## ZnLiCo<sub>4</sub>Ge<sub>2</sub> (P4/mmm, #123)
r2SCAN results
lattice constant a: 2.838 Å
lattice constant c: 5.585 Å
density: 8.367 g/cm³
mean distance to the nearest neighbour: 2.425 Å
mean distance from Zn to its 14 nearest neighbours: 2.631 Å
mean distance from Li to its 14 nearest neighbours: 2.631 Å

## Sc<sub>5</sub>Sb<sub>3</sub>PSe (Cm, #8)
r2SCAN results
mean distance from Sb to its 6 nearest neighbours: 2.897 Å
mean distance from P to its 6 nearest neighbours: 2.736 Å

## MgIn2Ru3Co6C3 (C2/m)
HISS results
density of states within about 0.4 eV of the Fermi level: 0.173 states/eV per atom
spin polarisation near the Fermi level: 38.94 %
largest spin moment on one atom: 1.604 μB

## Ni3Cu (Pmm2), Pt substituting for Ni (site 1 of 3), 1 in 24
r2SCAN results
density of states within about 0.4 eV of the Fermi level: 1.072 states/eV per atom
spin polarisation near the Fermi level: -69.16 %
net spin moment of the cell: 14.91 μB
largest spin moment on one atom: 0.739 μB